{"formula": "LuVRu4Sn2", "sg": "P4/mmm", "case": "(211) surface", "xc": "r²SCAN", "work function [eV]": 3.74}
{"formula": "IrBiO3", "sg": "P3m1, No. 156", "case": "ISPIN = 1", "xc": "r²SCAN+rVV10", "density [g/cm³]": 11.29, "cohesive energy [eV/atom]": 4.73, "states at Fermi level [per eV per atom]": 0.331}
{"formula": "Gd4O5", "sg": "C2, No. 5", "xc": "r²SCAN", "net magnetic moment [μB/atom]": 3.33}
{"formula": "AgLi2F6", "sg": "C2/m, No. 12", "xc": "r²SCAN", "largest atomic moment [μB]": 0.40, "magnetisation [T]": 0.00, "lead of parallel spins over the best other order [meV per magnetic atom]": -10}
{"formula": "Ru2Fe2Na2O9", "sg": "P-3c1, No. 165", "xc": "HSE", "calculated least direct gap [eV]": 2.45}
{"formula": "NbRuLi2O6", "sg": "R-3, No. 148", "xc": "r²SCAN", "net magnetic moment [μB/atom]": 0.00}
{"formula": "Hf5Ni7Cu5Al3", "sg": "R3m", "xc": "GGA-PBEsol", "shear modulus [GPa]": 42, "Young's modulus [GPa]": 116}
{"formula": "CuMnLaGe2", "sg": "I-4m2, No. 119", "xc": "r²SCAN", "net magnetic moment [μB/atom]": 0.80}
{"formula": "AlFe6VZr4", "sg": "P-3m1, No. 164", "case": "double counting: fixed, bands: r2scan, kelvin: 600", "xc": "r²SCAN+DMFT at 600 K with a fixed double counting, paramagnetic", "paramagnet's gap by DMFT [eV]": 0.0, "paramagnet's largest lasting local moment along one axis by DMFT [μB]": 0.59, "largest instantaneous local moment along one axis by DMFT [μB]": 1.86}
{"formula": "KCs5AsI3", "sg": "C2/m, No. 12", "xc": "r²SCAN", "calculated least direct gap [eV]": 0.11}
{"formula": "Mn2W2O9", "sg": "Pmmn", "xc": "HSE", "calculated least direct gap [eV]": 1.90}
{"formula": "(011)-oriented TiAlFeSrN2 surface", "sg": "P21/m, No. 11", "xc": "GGA-PBEsol", "surface energy [J/m2]": 1.50}
{"formula": "Cu3Ir7Ta30", "sg": "Pmmm, No. 47", "case": "compare: mixture", "xc": "PBEsol against the same mixture relaxed again", "energy in PBEsol above the mixture of its competing phases [meV per atom]": 31}
{"formula": "GaFe4S8", "sg": "F-43m, No. 216", "xc": "GGA-PBEsol", "shear modulus [GPa]": 43, "Young's modulus [GPa]": 112}
{"formula": "ScYSe3", "sg": "Pnma, No. 62", "xc": "r²SCAN", "density [g/cm³]": 5.07, "energy above competing phases [meV/atom]": 23, "cohesive energy [eV/atom]": 5.21}
{"formula": "ScAsSe3", "sg": "Pnma", "case": "no spin", "xc": "r²SCAN+rVV10", "volume [Å³/atom]": 25.2}